Computed values

Ta-for-Rh substitution at the Σ5 (310)[001] symmetric tilt grain boundary in RhAl of CsCl type, areal solute density 1/0.84 nm⁻² by DFT-PBEsol (remark: not checked against measurements) → E_seg at the most stable segregation site, relative to a substitutional site in bulk RhAl (negative if bound) -1.95 eV